Calculated properties

* CdZnNi₂Mg₄Ba₂ (space group P4mm): AM05 (remark: doubtful: it includes the strain energy of another functional's geometry) E_f 0.0 eV/atom